Calculated properties

| crystal | case | functional | remark | result |
|---|---|---|---|---|
| amorphous oxide of Ga and Zn in the atomic ratio 5:1 | O atom (bonded to 3 Ga; 2.08 Å from the defect) at an O vacancy (charge 0; the missing O was bonded to 3 Ga; nearest metals Ga at 1.6 Å, Ga at 1.7 Å, Ga at 2.1 Å, Zn at 2.8 Å and Ga at 3.0 Å) | LAK on r2SCAN geometries | such values missed their lab check; a learned potential made the glass | ¹⁷O quadrupolar coupling constant C_Q 4.82 MHz |
| amorphous oxide of Ga and Zn in the atomic ratio 1:1 | O atom (bonded to 2 Ga and 1 Zn at 1.83 to 1.99 Å), no defects, quench #4 | LAK on r2SCAN geometries | such values missed their lab check; a learned potential made the glass; the sign means little, as η is near 1 | ¹⁷O quadrupolar coupling constant C_Q -4.49 MHz |
| non-crystalline In–Ga–Zn oxide with [In]:[Ga]:[Zn] = 2:1:2 | O atom (bonded to 1 In, 1 Ga and 2 Zn at 1.94 to 2.15 Å), no defects, quench #7 | LAK on r2SCAN geometries | such values missed their lab check; a learned potential made the glass | ¹⁷O quadrupolar coupling constant C_Q 3.08 MHz |
| non-crystalline In–Ga–Zn oxide with [In]:[Ga]:[Zn] = 1:4:1 | O atom (bonded to 2 Ga and 1 Zn; 3.89 Å from the defect) at an O vacancy (charge +2; the missing O was bonded to 2 Ga and 1 Zn; nearest metals Ga at 2.3 Å, Zn at 2.4 Å, Ga at 2.6 Å, Ga at 3.5 Å and Ga at 3.6 Å) | r²SCAN | such values missed their lab check; a learned potential made the glass | ¹⁷O quadrupolar coupling constant C_Q 5.07 MHz; η (EFG) 0.77 |